La3Si2 (P4/mbm) | revTPSS | magnetization M 0.0 μ_B/atom